First-principles data

| Compound | Symmetry | System | Functional | Remark | Result |
|---|---|---|---|---|---|
| Y3Pd2 | R-3 | - | r²SCAN | - | net moment 0.00 μB/atom |
| BaAl2S4 | Cccm | - | r²SCAN | - | net moment 0.00 μB/atom |
| BaBiIO₂ | P4/nmm, #129 | (001) surface | r2SCAN+rVV10 | - | semilocal ionisation energy 6.86 eV; semilocal electron affinity 5.22 eV |
| Ho2MgSe4 | Fd-3m | - | r2SCAN+rVV10 | - | energy of formation -1.98 eV/atom |
| Ir₃Os₂Ru₂ | P-3m1, #164 | - | r²SCAN | - | volume 13.9 Å³/atom |
| Hf2CN | P4/mmm | - | r²SCAN | - | computed band gap 0.00 eV |
| TiN on nitride planes Al·Al·Al·Al·Al·Al·Al·Al·Al on GaN at −2.4% strain, In in channel plane 3 | - | - | PBE | planes in order from the GaN | sheet density 21.6 10¹²/cm²; mean barrier height 1.94 eV; least buckling of a nitride plane 0.61 Å; depth of the electron gas 5.97 Å; subband splitting 1.17 eV |
| Ba₃Cl₂In₂O₅ | I4/mmm, #139 | - | r2SCAN+rVV10 | - | net moment 0.00 μB/atom |
| LaRu2RhB2 | Cmmm | - | r²SCAN | - | net moment 0.00 μB/atom |
| Au₄RbSn₅ | P-6m2, #187 | - | r²SCAN | - | energy above competing phases 40 meV/atom; states at Fermi level 0.32 per eV per atom |
| C₆Na | R-3m, #166 | (0001) surface, another cut | r2SCAN+rVV10 | - | surface energy 0.39 J/m2 |
| K2SrBr3Cl | P-4 | - | r²SCAN | - | volume 31.6 Å³/atom |